- Cu2CdSnTe3S (Cm), (11-1) surface plane, Te termination above Sn, from the bulk band edges: HSE ionization potential (IP) 5.14 eV